DFT results

formula; space group; system; theory; remark; result
InGa2AlAs4; I-4; neutral indium-site vacancy, 40-atom cell; AM05; -; "calculated largest energy gap near the Fermi level 0.611 eV; calculated highest occupied to lowest unoccupied eigenvalue gap 0.000 eV"
Ba2TiO4; P21/c; -; RS-DDH; -; "calculated largest energy gap near the Fermi level 6.534 eV; calculated highest occupied to lowest unoccupied eigenvalue gap 6.534 eV"
Cu2Ge3O8(110); C2/m; 9.7 Å film; HISS; not the ground state; E_vac − E_CBM 4.41 eV
Rh4Pd; Immm; -; DFT-HSE06; -; calculated E_gap 0.00 eV
Zn2Cr3GaSe8; R-3m; neutral chromium-site vacancy, 28-atom cell; DFT-r2SCAN; "not the ground state; doubtful: the moment doesn't fit the electron count, so bands are partly filled on this k-mesh"; "net magnetic moment of the simulation cell (spin only) 12.3 μB; largest local magnetic moment (spin contribution) 3.033 μB"
MgScCo4B4; P4/mmm; -; HISS; -; density of states N(E) averaged over approximately E_F ± 0.4 eV 0.188 states/eV per atom
sodium hexafluorogallate; R-3; neutral sodium-site vacancy (site 1 of 2), 30-atom cell, from the pure elements; r2SCAN+rVV10; -; formation energy E_f 7.15 eV
Pd2In3; -; film with its surfaces parallel to the (100) planes, about 11 Å thick, with Mg for the outermost In; DFT-HSE06; -; calculated E_gap 0.00 eV
Ge2Si3C5; Imm2; neutral silicon-site vacancy (site 1 of 3), 50-atom cell, from the pure elements; PET-OMat-S (machine-learned potential); -; formation energy E_f 6.16 eV
SrMg2O3; Immm; (010) surface, 4.1 Å film; DFT-HSE06; -; E_vac − E_CBM 1.47 eV
Hf3Co2NiSi3(11-20); P3m1; 3.9 Å film; BEEF-vdW; -; workfunction 3.64 eV
Na2Pb2S3; C2/m; -; DFT-r2SCAN; -; K_0 25 GPa
Zr2NbPd(110); P4/mmm; 7.1 Å film; r2SCAN+SOC; -; density of states N(E) averaged over approximately E_F ± 0.2 eV 1.511 states/eV per atom
Ga6PAs5; C2; -; DFT-PBEsol; -; formation energy -0.33 eV per atom
V2CS; P63/mmc; zirconium dopant on a vanadium site, 1 in 16; DFT-PBEsol; -; substitutional energy -0.54 eV
Co3Ni5; Cmmm; -; mTASK; -; "density of states N(E) averaged over approximately E_F ± 0.4 eV 0.799 states/eV per atom; spin polarisation of the electronic states near the Fermi level -69.72 %; largest local magnetic moment (spin contribution) 2.127 μB"